Computed values

At the MS2 level, Sr2PbAl3Ge3H3 (R3) (remark: doubtful: it includes the strain energy of another functional's geometry) shows an energy relative to the composition-weighted average of SrAlGeH and PbAlGeH in their P3m1 forms of 2.068 meV/atom.